When the recoil ejection of TiO from the surface of initially bare TiN(100), then modified (N replaced by 2 O: 1.4 per nm²) (kick along the outward normal to the group TiO as a whole, which has 4 Ti-N and 1 Ti-O bonds to the surface and whose Ti lies 1.65 Å below the highest atom, 0.71 nm² cell at 0 K, one trajectory after a recoil of 7.51 eV) is calculated with r2SCAN molecular dynamics, the magnetic moment within the TiO's atomic spheres (at 12.66 fs) is 0.00 μB, the magnetic moment within the TiO's atomic spheres (at 23.31 fs) is 0.59 μB, the magnetic moment within the TiO's atomic spheres (at 39 fs) is 0.82 μB, the magnetic moment within the TiO's atomic spheres (at 58.65 fs) is 1.01 μB, the magnetic moment within the TiO's atomic spheres (at 86.72 fs) is 1.09 μB and the magnetic moment within the TiO's atomic spheres (at 123.21 fs) is 1.13 μB.